Simulation summary

Within DFT-r2SCAN, Ca_Ba (next to 8 As and 6 Pd) in orthorhombic Ba₂Pd₃As₃ (Immm, orthorhombic) (substituted fraction x = 1/8) is found to have a substitution energy of 0.30 eV. Mn_Co (site 1 of 3) in hexagonal Co₇B₃ (P6₃mc, hexagonal) (substituted fraction x = 1/28) was studied in r2SCAN+rVV10 (remark: doubtful: it includes the strain energy of another functional's geometry), where its substitution energy equals -0.31 eV. Within DFT-PBEsol, Ge_C in tetragonal Si₅C (P-4m2, tetragonal) (substituted fraction x = 1/8) is found to have a substitution energy of -0.51 eV. Within PET-MAD-S 1.6 (machine-learned potential), Sb substituting for Al in Al (I4/mmm) (1 in 36) is found to have a substitution energy of 1.17 eV. Sr_Ba (site 1 of 2) in 6H-barium ruthenium trioxide (substituted fraction x = 1/6) was studied in DFT-PBEsol, where its substitution energy equals 0.17 eV. N_C (site 2 of 2) in monoclinic Zr₅C₃Sn₂ (C2/m, monoclinic) (substituted fraction x = 1/9) was studied in DFT-PBEsol, where its substitution energy equals -1.80 eV. Br_N in AlN (aluminium nitride) (substituted fraction x = 1/36) was studied in r2SCAN+D3(BJ)-ATM, where its substitution energy equals 9.87 eV. Zn_Ta in wolframite-type gallium orthotantalate (substituted fraction x = 1/4) was studied in r2SCAN+rVV10, where its substitution energy equals 11.41 eV.